crystal  symmetry  functional  remark  result
W3Ge2Si4  Fmm2  MACE-MPA-0 (machine-learned potential)  -  G_Hill 170.9 GPa; aggregate Young's modulus Y (VRH) 419.1 GPa; VRH Poisson's ratio 0.226; isotropic aggregate VP 6.745 km/s; transverse wave speed cT in a polycrystalline solid 4.012 km/s; Debye temperature derived from elastic moduli 547.9 K
MnCoSSe  R3m  PET-OMat-S (machine-learned potential)  doubtful  G_Hill 37.45 GPa; aggregate Young's modulus Y (VRH) 98.87 GPa; elastic tensor component C11 146.7 GPa; elastic tensor component C12 62.66 GPa; elastic tensor component C13 64.82 GPa; elastic tensor component C33 145.7 GPa